DFT results

## hydroxylated monoclinic HfO2(-111) surface (2.3 terminal OH/nm², 2.3 bridging OH/nm²), Si atom (bonded to F and 3 C) of intact adsorbed SiMe3F, θ = 0.76 nm⁻²
HSE06 ΔSCF on r2SCAN+rVV10 geometries results
remark: not checked against measurements; at best metastable, as a reacted form is lower
core-level Si 2p3/2 binding-energy shift (relative to Si bonded to F and 3 C in gaseous SiMe3F): 0.06 eV

## reaction Ru(Me-amd)2(CO)2* → Ru(Me-amd)2(CO)* + CO* on Ru(0001) precovered with 1.3 Me-amd per nm², 1.59 nm² cell, Me-amd: N,N'-dimethylacetamidinate
RPBE//rev-vdW-DF2 results
remark: the search may have missed a lower arrangement of the layer
activation barrier relative to the adsorbed reactant: 0.22 eV
E_TS − E(gas-phase reactant): 0.17 eV

## amorphous oxide of Ga and Zn in the atomic ratio 1:2, O atom (bonded to 1 Ga and 3 Zn at 1.85 to 2.15 Å), defect-free quenched configuration #3
HSE06 on r2SCAN geometries results
remark: such values missed their lab check; a learned potential made the glass
nuclear quadrupole coupling constant C_Q of ¹⁷O: -2.68 MHz

## wurtzite gallium(III) nitride, fluorine-magnesium pair (F_N–Mg_Ga), charge 0, spin 1/2, about C1 symmetry, nucleus: Ga with 3 N at 1.95 to 1.96 Å, with the most spin
DD-PBE0 on HSE06 geometries results
remark: this charge is never the stable one
C_Q(⁶⁹Ga): 25.6 MHz
net spin within the atom's Voronoi cell: 0.384 electrons